First-principles data

Compound; Space group; Case; Theory; Remark; Seebeck coefficient at 300 K and a carrier concentration of 1e+18 cm⁻³ [uV/K]; Seebeck coefficient at 300 K and a carrier concentration of 1e+19 cm⁻³ [uV/K]; Seebeck coefficient at 300 K and a carrier concentration of 1e+20 cm⁻³ [uV/K]; Seebeck coefficient at 300 K and a carrier concentration of 1e+21 cm⁻³ [uV/K]
MgGaAlTe4; I-4, #82; positive charge carriers (holes); r²SCAN + SOC; -; 517; 325; 157; 50
Na3Ga(HPO4)(PO4)(OH); C2/m; holes; r²SCAN + SOC; The holes are so heavy that they may hop rather than move in bands, which the calculation assumes; 738; 540; 340; 128